Computed values

OII-hafnium oxide, uniaxially strained by -1% along [010] | r²SCAN | lowest Γ-point phonon frequency excluding acoustic modes (imaginary reported as negative) 85.83 cm^-1 | average electronic part of the relative permittivity 5.324 | directionally averaged long-wavelength refractive index 2.307 [experimental value: unstrained HfO2 (phase not stated): electronic permittivity 4 (from refractive index squared), refractive index 1.95 (infrared)]
NiZrGe (space group P-62m, No. 189) | PBEsol | lowest Γ-point phonon frequency excluding acoustic modes (imaginary reported as negative) 83.03 cm^-1
SnBa2S4 (space group Ama2, No. 40) | MACE-MPA-0 (machine-learned potential) | lowest Γ-point phonon frequency excluding acoustic modes (imaginary reported as negative) 22.62 cm^-1
OsInOCl4 (space group C2/m) | rVV10 | lowest Γ-point phonon frequency excluding acoustic modes (imaginary reported as negative) 42.22 cm^-1
rocksalt zirconium nitride (space group Fm-3m, No. 225), shear strain of +2.25% between the [001] and [110] directions | AM05 | lowest Γ-point phonon frequency excluding acoustic modes (imaginary reported as negative) 491.3 cm^-1
InZn2CoMg2 (space group C2/m, No. 12) | HSE06 | lowest Γ-point phonon frequency excluding acoustic modes (imaginary reported as negative) 48.03 cm^-1
PbIn2BaO6 (space group R-3, No. 148) | HISS | lowest Γ-point phonon frequency excluding acoustic modes (imaginary reported as negative) 71.76 cm^-1
AlZnAsS (space group R3m, No. 160), (10-10)-plane biaxial strain: +2% | r²SCAN | lowest Γ-point phonon frequency excluding acoustic modes (imaginary reported as negative) 76.03 cm^-1 | average electronic part of the relative permittivity 6.811 | directionally averaged long-wavelength refractive index 2.610
aluminum monoxycarbide (space group P-4m2, No. 115), (001)-plane biaxial strain: +1% | r²SCAN | lowest Γ-point phonon frequency excluding acoustic modes (imaginary reported as negative) 313.3 cm^-1 | average κL at 300 K 49.80 W/mK | κL perpendicular to c at 300 K 57.08 W/mK | lattice thermal conductivity κL along c at 300 K 35.23 W/mK | orientation-averaged phonon thermal conductivity at 300 K for isotopically pure material 49.90 W/mK
ZnPd4La (space group F-43m, No. 216) | PET-OMAD-S (machine-learned potential) | lowest Γ-point phonon frequency excluding acoustic modes (imaginary reported as negative) -36.77 cm^-1
CsNa2RhCl6 (space group R-3) | PBEsol | lowest Γ-point phonon frequency excluding acoustic modes (imaginary reported as negative) 38.59 cm^-1 | average electronic part of the relative permittivity 2.813 | directionally averaged long-wavelength refractive index 1.677 | Δn (ne − no) -0.091
CsLiCdS2 (space group P3m1) | PET-MAD-S 1.6 (machine-learned potential) | lowest Γ-point phonon frequency excluding acoustic modes (imaginary reported as negative) 56.28 cm^-1